DFT results

Lu3NiPd2Pb3 in P-6, no. 174 by SevenNet-l3i5 (machine-learned potential) -> ΔEf -0.59 eV per atom
Y2Pd6In in P-3m1, no. 164 by DFT-HSE06 -> cell volume per atom 18.9 Å³ per atom
AuAg8In3 in P3m1, Cd substituting for Ag (site 7 of 8), 1 in 32 by DFT-HSE06 (remark: doubtful) -> N(E) within ~0.4 eV of EF 0.202 states/eV per atom
Ba2CaTeO6 in Fm-3m, (110) surface, 8.9 Å film by MS0 -> E_vac − E_VBM 5.48 eV